Computed values

With transition-state theory on r2SCAN+rVV10 (no better than guessing on published processes), we obtain for the initial uptake of RuO4 after the inhibitor N,N-dimethylaniline (100 Pa; a layer with a one-molecule gap in each cell wherever it stays) on bare TiN(100) versus amorphous Si3N4 with 4.3 NH2 and 4.3 NH per nm² (precursor at 10 Pa) (remark: this method missed its lab check on sticking probabilities; first steps on ideal surfaces, not a film's selectivity; one patch of a glass that a learned potential made; the limits are for a further step that takes 1 s or no time; the slab has a lower form; this approach missed its lab check on selectivity) a lower limit of log10(uptake rate on TiN(100) / uptake rate on Si₃N₄) at 150 °C of 7.5, a lower limit of log10(uptake rate on TiN(100) / uptake rate on Si₃N₄) at 250 °C of 6.9, a lower limit of log10(uptake rate on TiN(100) / uptake rate on Si₃N₄) at 350 °C of 6.4, an upper limit of the base-10 logarithm of the uptake rate on TiN(100) relative to Si₃N₄ at 150 °C of 10.4, an upper limit of the base-10 logarithm of the uptake rate on TiN(100) relative to Si₃N₄ at 250 °C of 9.2 and an upper limit of the base-10 logarithm of the uptake rate on TiN(100) relative to Si₃N₄ at 350 °C of 8.4.